| crystal | space group | theory | remark | result |
|---|---|---|---|---|
| D022 NbPd3 | I4/mmm | TM | - | reflectance at 589 nm 54.50 %; refractive index at 589 nm 5.028; extinction coefficient at 589 nm 2.804; refractive index at 193 nm 0.874; extinction coefficient at 193 nm 2.296 |
| Pb4CdS3Se2 | R3m | DFT-PBEsol | doubtful | mean electron effective mass 0.14 m_e |